Formula  Symmetry  System  Functional  Result
monoclinic Ba2Be(BO3)2  C2  spin polarization neglected  r²SCAN+rVV10  density 4.22 g/cm³; cohesive energy 6.45 eV/atom
cubic Th3Ni3Bi4  I-43d  -  r2SCAN  density 12.06 g/cm³; energy above competing phases -124 meV/atom; cohesive energy 4.81 eV/atom
trigonal SnBi2  P-3m1  -  r2SCAN  density 7.82 g/cm³; energy above competing phases 37 meV/atom; cohesive energy 2.57 eV/atom; states at Fermi level 0.09 per eV per atom
hexagonal LiBaBi  P6_3/mmc  -  PBE  density 5.79 g/cm³; energy above competing phases -87 meV/atom; cohesive energy 2.87 eV/atom
Ti2Rh6B  Fm-3m  -  PBEsol  density 10.15 g/cm³; states at Fermi level 0.56 per eV per atom
tetragonal LaRh2Si2  I4/mmm  -  PBEsol  density 7.77 g/cm³; states at Fermi level 0.58 per eV per atom
MnNiBi  F-43m  -  r2SCAN  density 9.63 g/cm³; energy above competing phases 84 meV/atom; cohesive energy 3.50 eV/atom; states at Fermi level 0.32 per eV per atom
monoclinic Na2ZnO2  P2_1/c  -  r2SCAN  density 3.68 g/cm³; energy above competing phases -4 meV/atom; cohesive energy 3.40 eV/atom